Calculated properties

r2SCAN meta-GGA run on trigonal TiMoCN in P-3m1, No. 164, neutral Ti on the Mo site, 32-site supercell finished: mean radial displacement of the defect's first coordination shell (positive outward) = 0.028 Å, maximum atomic displacement in the host lattice = 0.042 Å
r2SCAN+D3(BJ)-ATM run on TaPt3Se8 in P-3m1 finished: N(E) within ~0.4 eV of E_F = 0.207 states/eV per atom
r2SCAN-L run on orthorhombic FePtO3 in Cmmm, No. 65 (remark: doubtful: it includes the strain energy of another functional's geometry) finished: enthalpy of formation = -0.88 eV/atom
PET-OMat-S (machine-learned potential) run on orthorhombic Ti4Mn2Rh4Au2AlGa3 in Fmm2, No. 42 finished: polycrystalline transverse sound velocity = 2.465 km s⁻¹, θ_D^el = 338.4 K
r2SCAN meta-GGA run on monoclinic Mg3Zn8Ga in Cm, No. 8 finished: N(E) within ~0.4 eV of E_F = 0.264 states/eV per atom
DFT (PBEsol) run on InCrS3, substitutional P impurity at the S site (next to 1 Cr and 2 In) in a sheet, site fraction 1/12 finished: total spin moment per cell = 11 μB, maximum atom-resolved spin moment = 2.705 μB
r2SCAN+SOC run on Ca2PtAu in P4/mmm, (110) surface, 5.0 Å film finished: calculated E_g = 0.00 eV
r2SCAN+SOC run on orthorhombic TaRuB in Pmma, No. 51, neutral Ru-site vacancy (3-fold site), 36-site supercell finished: N(E) within ~0.4 eV of E_F = 0.432 states/eV per atom